| Formula | Space group | Method | Distance to the next valence band [eV] |
|---|---|---|---|
| tetragonal Ba₂LuS₃Br | P4/nmm, #129 | r2SCAN+rVV10 | 0.00 |
| monoclinic lead mercury bromide (Pb₄HgBr₈) | C2/m, #12 | r2SCAN+rVV10 | 1.08 |
| cubic zinc scandium selenide (ZnSc₂Se₄) | Fd3̄m, #227 | r2SCAN | 0.00 |
| monoclinic barium erbium fluoride (BaErF₅) | C2/c, #15 | r2SCAN | 0.03 |
| monoclinic magnesium cadmium tungsten oxide (MgCd₂WO₆) | P2₁/c, #14 | r2SCAN | 0.01 |
| rutile-type ZrO₂ | P4₂/mnm, #136 | r2SCAN | 0.53 |
| langasite-type Sr₃Ga₃TaSi₂O₁₄ | - | r2SCAN | 0.00 |
| tetragonal bismuth indium selenide (BiIn₂Se₄) | P4/nnc, #126 | r2SCAN+rVV10 | 0.00 |
| trigonal barium cadmium tantalum oxide (Ba₃CdTa₂O₉) | P3̄m1, #164 | r2SCAN | 0.00 |
| orthorhombic barium calcium tin antimonide (BaCaSnSb₂) | Cmc2₁, #36 | r2SCAN+rVV10 | 0.08 |
| orthorhombic cesium lithium arsenide (Cs₂LiAs) | Cmcm, #63 | r2SCAN+rVV10 | 0.00 |
| cubic silver chromium oxide (Ag₂CrO₄) | Fd3̄m, #227 | r2SCAN | 0.00 |
| rhombohedral PbAs₂Se₄ | R3̄m, #166 | r2SCAN+rVV10 | 0.19 |
| bulk Janus 3R-MoSeS | - | r2SCAN+rVV10 | 1.80 |
| monoclinic barium yttrium molybdenum oxide (Ba₃Y₂MoO₉) | C2/c, #15 | r2SCAN | 0.00 |
| C12H9ClN4O3 | Cc | r2SCAN+rVV10 | 0.00 |
| suolunite (Ca₂Si₂O₅(OH)₂·H₂O) | - | r2SCAN | 0.00 |
| tetragonal BaCuPS₄ | I4̄, #82 | r2SCAN+rVV10 | 0.41 |
| monoclinic barium tin sulfide (Ba₂SnS₅) | P2₁/c, #14 | r2SCAN+rVV10 | 0.00 |
| hexagonal Ca₃(BO₃)P | P6₃/mmc, #194 | r2SCAN | 0.00 |
| monoclinic GeSCl | Cm, #8 | r2SCAN+rVV10 | 0.77 |
| triclinic YSc₃(BO₃)₄ | P1̄, #2 | r2SCAN | 0.03 |
| K3Ge2Nb3O13 | P-62m | r2SCAN | 0.00 |
| monoclinic rubidium thallium zinc bromide (RbTlZnBr₄) | P2₁/m, #11 | r2SCAN+rVV10 | 0.00 |
| monoclinic thallium chromium oxide (Tl₂CrO₄) | C2/m, #12 | r2SCAN | 0.06 |
| triclinic C₁₁H₁₁NO₃S₂ | P1̄, #2 | r2SCAN+rVV10 | 0.00 |
| rhombohedral Lu₂SiAt₂ | R3̄m, #166 | r2SCAN+rVV10 | 0.00 |
| orthorhombic C₄N₄S₄Cl₂ | Pbca, #61 | r2SCAN+rVV10 | 0.03 |
| C28H28N2O4 | P-1 | r2SCAN+rVV10 | 0.00 |
| cubic thallium vanadium sulfide (Tl₃VS₄) | I4̄3m, #217 | r2SCAN+rVV10 | 0.04 |
| RbMgCl3·6H2O | C2/c | r2SCAN | 0.00 |
| triclinic Ba₈Sr₃CaW₄O₂₄ | P1̄, #2 | r2SCAN | 0.00 |